Computed values

crystal & symmetry & case & theory & remark & result \\
\hline
SiO$_2$(101) (α-cristobalite, single SiOH: 4.9 nm⁻²) & - & N atom (in C9H24N3Zr; bonded to 2 C and Zr; one of 3 alike) of the adsorbed product of the step O-H* + Zr(NEtMe)4 → O-Zr(NEtMe)3* + HNEtMe, at a coverage of 0.61/nm² & HSE06 ΔSCF on r²SCAN+rVV10 geometries & not checked against measurements; the product may have lower forms & N 1s core-level shift with respect to N bound to 2 C and Zr in gaseous Zr(NEtMe)4 0.29 eV \\
CuAl & C2/m, no. 12 & Ru atom occupying an Al lattice site, Al site, Wyckoff position 2d, β = 125° & PBEsol & not checked against measurements & formation energy above that of the most favorable Ru site, at the Cu-rich extreme where the formation energy of a native defect falls to zero 1.25 eV; formation energy above that of the most favorable Ru site, at the Al-rich extreme where the formation energy of a native defect falls to zero 2.18 eV; ΔE$_f$ relative to the most stable Ru site (midpoint chemical potentials) 1.71 eV \\
Rh3Te8 & R-3 & r2SCAN structure & HSE06 & without dispersion, so weakly bound layers or chains may lie too far apart & ⟨v$_F$⟩ 4.85 ×10⁵ m/s \\
CHC(O)CHC(C)O* dissociation to CC(O)CHC(C)O* + H* at the (111) surface of molybdenum & - & - & rev-vdW-DF2 & not checked against measurements & ΔE$_{rxn}$ (species adsorbed separately) 0.10 eV \\
clean Ru(0001) & - & bis(acetylacetonato)dicarbonylruthenium adsorbed on a full inhibitor layer of aniline (bound by aniline → C6H6N* + ½ H2; 1.9 per nm²), less one molecule per cell,, cell footprint 1.57 nm² & transition-state theory on rev-vdW-DF2//r²SCAN+rVV10 & not checked against measurements; with estimated vibrations & Arrhenius desorption activation energy of the intact molecule at 250 °C 2.61 eV; lg(k$_{des}$/s⁻¹), molecular desorption, T = 150 °C -10.7; lg(k$_{des}$/s⁻¹), molecular desorption, T = 250 °C -4.7; lg(k$_{des}$/s⁻¹), molecular desorption, T = 350 °C -0.7 \\
reaction Cu(O$_2$CH)(g) + e⁻ → Cu(g) + O$_2$CH⁺(g, rearranged) + 2e⁻ & - & - & PBE0-D3(BJ)//ωB97X-D3(BJ) & not checked against measurements & 0 K thermochemical threshold energy 10.98 eV \\
ZB InP & - & O interstitial defect, neutral defects, 1 × 10²⁰ cm⁻³, 300 K, RTA & PBEsol (partly with r²SCAN force constants) + T-matrix and Boltzmann transport & the same calculation in r2SCAN missed its lab check; rough, as an atom is too loosely held to be harmonic & 50% accumulation frequency of the lattice thermal conductivity 1.2 THz; MFP below which phonons contribute 50% of the lattice thermal conductivity 170 nm \\
clean Ir(111) & - & C atom (bonded to 3 H and N; one of 6 alike) of intact adsorbed SiH(NMe2)3, at a coverage of 0.98/nm² & PBEsol ΔSCF on r²SCAN+rVV10 geometries & its lab check passed, but had no case like this; at best metastable, as a reacted form is lower & Fermi-referenced C 1s XPS binding energy calibrated to a single measured peak 285.16 eV \\
amorphous Al2O3 with 7.2 OH per nm² & - & band of the O-H stretch of OH bonded to Al (one mode per cell) at the reacting site before the step O-H* + SiMe3(NMe2) → O-SiMe3* + HNMe2, 1.1 nm² cell & PBEsol & one small patch, and a learned potential made the glass & average length of the bonds undergoing the stretching vibration 0.966 Å \\
clean Al(111) & - & surface Al atom (bonded to 7 Al, and to Si of the adsorbate; 0.3 Å above the adsorbate-free surface's top heavy atom) beside the adsorbed product of the step SiMe3(NMe2) → SiMe3* + NMe2*, at a coverage of 0.91/nm² & r²SCAN ΔSCF on r²SCAN+rVV10 geometries & its lab check passed, but had no case like this; the product may have lower forms & Fermi-referenced Al 2p3/2 XPS binding energy calibrated to a single measured peak 72.43 eV; Al 2p3/2 binding energy shift relative to the substrate peak -0.22 eV; initial-state contribution to the Al 2p3/2 core-level shift relative to the substrate peak -0.21 eV; screening component of the substrate-referenced aluminum 2p3/2 binding-energy shift -0.01 eV \\
clean RuAl(110) & - & F atom (bonded to Al and Ru of the surface; one of 2 alike) of reacted F2 (split into 2 × F (on Al and Ru)), at a coverage of 1.00/nm² & r²SCAN ΔSCF on r²SCAN+rVV10 geometries & its lab check passed, but had no case like this; other products may be lower & Fermi-referenced F 1s XPS binding energy calibrated to a single measured peak 684.24 eV \\
SiH(GeH$_3$)F-H + H2O (aqueous Si-H cleavage, SiGe cluster model) & - & model with 3 extra explicit waters, reacting associatively in pure water & B3LYP-D4/C-PCM & this method missed its lab check & Gibbs free energy increase at 25 °C between the two points that define the ωB97M-V barrier 81.6 kJ mol⁻¹ \\
m-phase ZrO$_2$ with P21/c symmetry & - & lattice-matched to the polar phase's (011) plane under +3% biaxial strain, in its own preferred orientation by energy & r²SCAN+rVV10 & - & angle between the a and c axes of the monoclinic cell (β) 95.1 degrees; cell volume normalised by the number of cation sites 33.86 Å^3; mean in-plane stress (tensile positive) 0.1 GPa \\
gaseous triphenylbismuth (BiPh3) & - & Bi atom (bonded to 3 C), free gas-phase molecule & PBEsol ΔSCF on r²SCAN+rVV10 geometries & its lab check passed, but lacked some of these elements & core-level Bi 4f7/2 binding-energy shift (relative to Bi bonded to 3 C in gaseous BiMe3) -0.27 eV \\
low-density a-InGaZnO$_4$ (4.75 g/cm³) with interstitial H & - & - & r2SCAN & a learned potential made the glass; probably too shallow; only 16 of 32 sites gave a value; leaves out levels buried in the valence band & SD over sites of the filled KS level of H, q = -1 0.14 eV \\
vapor-phase elimination of atomic F from CH$_2$F to give CH$_2$ & - & - & r²SCAN-D4//ωB97X-D3(BJ) & not checked against measurements & dissociation energy at 0 K 5.08 eV \\
nitrogen–thallium neutral-atom pair in isolation & - & lowest-lying state found, central collision (b = 0), energy in the centre-of-mass frame & scalar-relativistic ωB97M-V & not checked against measurements & r$_{min}$(E = 300 eV) 0.693 Å; r$_{min}$(E = 1000 eV) 0.4831 Å; r$_{min}$(E = 3000 eV) 0.3229 Å \\
Si(100)-(2×1) with mixed OH/H termination, one OH and one H on every dimer, all OH on a common side of the row & - & etch step (*Si)2(*SiH)Si(OH) + HBr(g) → (*Si)2(*SiH)SiBr + H2O(g) (HBr replacing OH), simulation cell with a 1.18 nm² cross-section parallel to the surface & r²SCAN+rVV10 & this method missed its lab check on barriers; a higher saddle may lie on the way; the saddle covers only a later part of the step; the saddle covers only part of the step & backward barrier from the adsorbed product state 0.64 eV \\
second transition state in the aqueous cleavage of the In-N bond of [In(OH)3-NH2]⁻ (a cluster model of InN in an alkali) by H2O2 (keeping its O-O bond) & - & 3 further explicit waters, etchant at 1 mol/L, a path on which the metal first binds the new group; at this point: In-N breaks & ωB97M-V/SMD//B3LYP-D4 & - & Wiberg bond order between the central In and the leaving N 0.12; charge of the central In in Knizia's intrinsic atomic orbital scheme 1.54 e; IAO charge on the leaving N -0.83 e \\
surface reaction AlHF_ads → AlF_ads + H_ads on RhAl(110), Al/Rh termination & - & - & harmonic transition-state theory on optB88-vdW//rev-vdW-DF2 & the same calculation in rev-vdW-DF2 missed its lab check on barriers & lg(k$_{rev}$/s⁻¹) at 300 °C, site-normalised, unit coverages 11.9 \\
excess K atom in non-crystalline Al$_3$O$_3$N & - & net charge +1, mean of the cells & r2SCAN & a learned potential made the glass & Bader charge of K at the start of migration 0.79 e; net spin moment at the initial site of the migration path 0 Bohr magnetons; nearest-neighbor distance of K in the initial state of migration 2.48 Å; elastic strain energy of the glass network at the start of migration 0.71 eV \\
aqueous conversion of [Zn(C4H4O6)(OH)(H2O)4]⁻ (octahedral, singlet, ligand bound by 1 carboxyl O, protonated at alcohol O ×2) to [Zn(C4H4O6)(OH)(H2O)3]⁻ (trigonal bipyramidal, singlet, ligand bound by 1 carboxyl O, protonated at alcohol O ×2) & - & balanced by liquid water; ligand, in any protonation state: L-tartrate & ωB97M-V/SMD//B3LYP-D4 with 12 explicit outer waters and a learned potential's vibrations & not checked against measurements; unsure by about 10 kJ/mol & standard free energy change ΔG° at 25 °C 10.0 kJ mol⁻¹ \\
cyclo[CH2CH2CH2CHCHCH] adsorbed on Mo/Si-terminated tetragonal MoSi2(110) & - & - & optB88-vdW//rev-vdW-DF2 & the same calculation in rev-vdW-DF2 missed its lab check & ΔE$_f$ [CH$_4$(g)/H$_2$(g) reference] 4.53 eV \\
NH overlayer on CoAl(110) with both Al and Co exposed & - & 0.91 nm² of surface per periodic cell & rev-vdW-DF2 & not checked against measurements; the program warned about an electronic state & integral formation energy per adsorbate at 11.0 nm⁻², NH$_3$(g)/H$_2$(g) references -0.27 eV \\